Computed values

Crystal & Space group & System & Functional & Principal ¹⁷O hyperfine value (smallest in size) [MHz] & Principal ¹⁷O hyperfine value (middle in size) [MHz] & Principal ¹⁷O hyperfine value (largest in size) [MHz] & Core-polarization part of the isotropic ¹⁷O hyperfine coupling [MHz] \\
\hline
monoclinic HfO2 & P21/c & Si on Hf's site next to interstitial N, charge +2, spin 1/2, about C1 symmetry, nucleus: O with 1 N at 1.30 Å and 2 Hf at 2.18 to 2.41 Å, 1.3 Å from the atom with the most spin & HSE06 & 13.8 & 16.8 & -96.9 & 29.0 \\
monoclinic zirconia & - & silicon-silicon pair (Si$_{\mathrm{Zr}}$–Si$_{\mathrm{Zr}}$), charge +1, spin 1/2, about C1 symmetry, nucleus: O with 2 Si at 1.66 to 1.88 Å and 1 Zr at 2.37 Å, 4.26 Å from the atom with the most spin & HSE06 & 1.13 & 1.22 & -9.51 & 2.86 \\